Sc2NiCu6 (space group #12), (100)-oriented surface, 10.9 Å thick
functional: r²SCAN
electron work function: 4.4 eV

RbBS3 (space group P21/c), (001) surface, 5.6 Å film
functional: r2SCAN+D3(BJ)
E_vac − E_VBM: 4.9 eV

TiO2-II (space group Pbcn), Ag substituting for Ti, 1 in 8
functional: r²SCAN
unit-cell parameter a: 4.562 angstrom
unit cell dimension b: 5.565 angstrom
lattice constant c: 4.929 angstrom
average nearest-neighbor distance at the 6-coordinate dopant site: 2.065 angstrom
atomic volume change ΔΩ/Ω0: 2.036 %

Ti5Se4 (space group #87), Mg-on-Ti substitution (12-fold site), 1 out of 15
functional: r2SCAN-L
electronic DOS in a window of about ±0.4 eV centered on the Fermi energy: 0.750 states/eV per atom

HfZr2TiS2O6 (space group C2)
functional: rMS-RPBEl
remark: doubtful: the cell and its end members may not have kept one structure
ΔE_mix vs. C222 HfZr2TiO8 and C222 HfZr2TiS8: 203.8 meV atom⁻¹

Ag2SnSe3, (010) film, about 13 Å thick ({110} on the underlying cubic axes), with Te for the outermost Se
functional: HSE06
remark: doubtful
E_vac − E_CBM: 4.7 eV

NbPt4Pd2, (110) film, about 11 Å thick (on the ordered crystal's own axes), with Zn for the outermost Pd
functional: PBEsol
calculated E_gap: 0.0 eV

YNiCu (space group #51)
functional: SG4
electronic DOS in a window of about ±0.4 eV centered on the Fermi energy: 0.689 states/eV per atom

CaPd2In7 (space group I4/mmm), (100) surface, 4.6 Å film
functional: r2SCAN+SOC
remark: doubtful: it includes the strain energy of another functional's geometry
E_surf: 0.8 J m-2

monoclinic Y2O3, Cd-on-Y substitution (site 1 of 3), 1 out of 18
functional: PBEsol
cell spin magnetic moment: 0.998 Bohr magnetons
maximum site-projected spin moment: 0.150 Bohr magnetons

Zr2IrP (space group #2), Nb-on-Zr substitution (next to 3 Ir and 4 P), 1 out of 16
functional: optPBE-vdW
electronic DOS in a window of about ±0.4 eV centered on the Fermi energy: 0.679 states/eV per atom

In5Bi (space group #155), neutral O at an interstitial site, supercell of 24 atoms
functional: mBEEF
remark: doubtful: the cells may differ in a second way, such as a distortion that only some of them made, so their differences needn't come from the stated change
electronic DOS in a window of about ±0.4 eV centered on the Fermi energy: 0.443 states/eV per atom

InGe6Te8 (space group R-3), sheet, 1 layer
functional: rMS-RPBEl
remark: doubtful: it includes the strain energy of another functional's geometry
ΔEf: 0.0 eV atom⁻¹

V3GaN (space group Cmcm), neutral V vacancy (site 2 of 2), 30-atom cell, from the pure elements
functional: r²SCAN
formation enthalpy: 2.0 eV

La2RuPt3As4 (space group #115), neutral As vacancy defect (site 3 of 3), supercell of 30 atoms
functional: HSE06
electronic DOS in a window of about ±0.4 eV centered on the Fermi energy: 0.377 states/eV per atom

PtPd5 (space group #12)
functional: r2SCAN+SOC
calculated E_gap: 0.0 eV

FrAuI2Cl (space group #139), (100)-oriented surface, 4.1 Å thick
functional: HSE06
E_surf: 0.1 J m-2

rock-salt SnSe, Nb-on-Sn substitution, 6.25% Nb doping
functional: optB88-vdW
remark: doubtful: the moment doesn't fit the electron count, so bands are partly filled on this k-mesh
cell spin magnetic moment: 2.502 Bohr magnetons
maximum site-projected spin moment: 1.872 Bohr magnetons

Sc6RuSe2 (space group #189)
functional: r2SCAN+rVV10
electronic DOS in a window of about ±0.4 eV centered on the Fermi energy: 0.896 states/eV per atom

Li2SO4 (space group #63), neutral S vacancy defect, 42 atoms per supercell, pure elements as reference
functional: MACE-MPA-0 (machine-learned potential)
formation enthalpy: 8.7 eV

ZrPtSSe3 (space group #6), neutral S on the Se site (site 3 of 3), 24 atoms per supercell, pure elements as reference
functional: LDA
remark: doubtful: it includes the strain energy of another functional's geometry
formation enthalpy: -0.6 eV

Pb6S5Se (space group #164), Te-on-S substitution (site 2 of 3), 1 out of 15
functional: r2SCAN+rVV10
ΔE_sub: 0.8 eV

MgScAu2Si2 (space group #187)
functional: TM
remark: doubtful: it includes the strain energy of another functional's geometry
ΔEf: -0.6 eV atom⁻¹

CsTlBr2 (space group #166), neutral interstitial Tl, supercell of 28 atoms
functional: r²SCAN
calculated largest gap near EF: 2.330 eV
calculated HOMO-LUMO gap: 0.763 eV

Ti2ZnN MAX phase
functional: LDA
electronic DOS in a window of about ±0.4 eV centered on the Fermi energy: 0.559 states/eV per atom

CaAu2In2 (space group #139), (100)-oriented surface, 6.5 Å thick
functional: PET-OMat-S (machine-learned potential)
E_surf: 0.6 J m-2

ScGeO, (100)-oriented film, ~7 Å thick, indexed on the ordered crystal's axes, outermost Sc replaced by Bi
functional: HISS
electronic DOS in a window of about ±0.2 eV centered on the Fermi energy: 0.170 states/eV per atom

Heusler HfPd2Sn (space group Fm-3m), (110) surface, 11.5 Å film
functional: optB88-vdW
electronic DOS in a window of about ±0.2 eV centered on the Fermi energy: 0.636 states/eV per atom

Pb2SeTe (space group Pmmn), (100) surface, 8.8 Å film
functional: PBEsol
E_surf: 0.3 J m-2

Mg2ScTaO6 (space group #146), neutral Sc vacancy defect, 40 atoms per supercell, pure elements as reference
functional: PBEsol
formation enthalpy: 13.6 eV

Ta2N (space group #162), Bi-on-Ta substitution, 1 out of 18
functional: r²SCAN
unit-cell parameter a: 5.343 angstrom
lattice constant c: 4.950 angstrom
average nearest-neighbor distance at the 3-coordinate dopant site: 2.459 angstrom
atomic volume change ΔΩ/Ω0: 2.522 %

RuNi2Cu (space group R3m), (11-20) surface, 5.1 Å film
functional: BLYP
remark: doubtful: it includes the strain energy of another functional's geometry
E_surf: 1.8 J m-2